DFT results

According to HSE, Ca3 Ga2 O6 [#166] has a calculated band gap of 4.17 eV.